DFT results

crystal & system & theory & remark & result \\
\hline
CH3N_ad → CH2N_ad + H_ad on PtSi (011) (Si-terminated, axes b < a < c) & - & r²SCAN+rVV10//rev-vdW-DF2 & the same calculation in rev-vdW-DF2 missed its lab check; the surface itself rearranges & ETS − EIS, with the adsorbed reactant as initial state 0.50 eV \\
hydrogen-terminated silicon (111) with one Si-H bond per top-layer atom & etch step (*Si)3Si• + CHF3(g) → (*Si)3SiF + CHF2(g) (the dangling bond taking F from CHF3), 1.15 nm² cell & r²SCAN+rVV10 & - & outward dipole moment of the cell at the TS relative to the unreacted surface 0.21 e Å; Hirshfeld charge on the reacting Si atom at the transition state 0.07 e; Hirshfeld charge on the reacting C atom at the transition state 0.23 e; Hirshfeld charge on the reacting F atom at the transition state -0.16 e; change in outward dipole moment per cell after the reaction step and removal of any gaseous product, relative to the surface before the step -0.13 e Å \\
amorphous InGaZnO4 quenched at 270 K/ps & Zn atom (bonded to 4 O; 3.85 Å from the defect) at an O vacancy holding one H (charge +1; as H on metal; the missing O was bonded to 2 In and 1 Ga; nearest metals Ga at 1.5 Å, In at 2.2 Å, In at 2.7 Å, Ga at 3.5 Å and Ga at 3.6 Å) & HSE06 on r²SCAN geometries & such values missed their lab check; a learned potential made the glass; the sign means little, as η is near 1 & ⁶⁷Zn NQCC (C_Q) 13.1 MHz \\
gas-phase dissociation BH(NEtMe) → B(NEtMe) + H & - & r²SCAN-D4//ωB97X-D3(BJ) & not checked against measurements & 0 K bond dissociation energy 3.26 eV \\
gas-phase reaction SiMe3(NHMe) → SiHMe3 + HN=CH2 & - & transition-state theory on PBE0-D3(BJ) & not checked against measurements & log10 of the first-order rate coefficient at the high-pressure limit, in s⁻¹, at 200 °C -24.3; log10 of the first-order rate coefficient at the high-pressure limit, in s⁻¹, at 300 °C -17.9; log10 of the first-order rate coefficient at the high-pressure limit, in s⁻¹, at 400 °C -13.4 \\
Zr-substituted wurtzite AlN (cation-site fraction 18.8%) with compensating cation vacancies (cation-site fraction 6.25%) & stress-free, one quasi-random Al36Zr9N48 cell & r²SCAN+rVV10 & - & Bader charge of Al (average) 2.50 e; Bader charge of Zr (average) 2.32 e; Bader charge of N (average) -2.31 e \\
the reaction Al(N(CH3)2)Br* → AlBr* + N(CH3)2* on Al-terminated Al3Ta(110) & - & optB88-vdW//rev-vdW-DF2 & this method puts whole depositions too far uphill; the surface itself rearranges & ΔEr (each adsorbed species calculated separately) 0.63 eV \\
amorphous In2O3 & H atom (neighbours In at 1.81 Å (which has 5 O), In at 2.21 Å (5 O); nearest O at 2.53 and 2.76 Å) at an O vacancy holding one H (charge +1; as H on metal; the missing O was bonded to 4 In; nearest metals In at 2.0 Å, In at 2.5 Å, In at 2.6 Å, In at 3.0 Å and In at 3.7 Å) & r2SCAN & such values missed their lab check, which had only other elements; a learned potential made the glass & NQCC C_Q for ²H 0.043 MHz; EFG asymmetry parameter η 0.43 \\